According to MS-PBEl, C7H10O5 in P21 (at 3 GPa) has a calculated bandgap of 4.83 eV.